hydroxylated anatase TiO₂(001) slab with 4.7 terminally bound OH per nm² of surface, Ti atom (in F3Ti; bonded to 3 F, and to 2 O of the surface) of the adsorbed product of the step O-H* + TiF4 → O-TiF3* + HF, coverage = 0.78/nm2 by r2SCAN on r2SCAN+rVV10 geometries (remark: the real surface's full reconstruction is left out; the product may have lower forms; less sure, as electrons probably drifted into a level that the hole pulls down) → QTAIM charge of Ti in the presence of the core hole, including the hole's charge 2.23 e, number of electrons gained by the adsorbate on core-hole formation from Bader analysis, which overestimates the charge transfer 0.60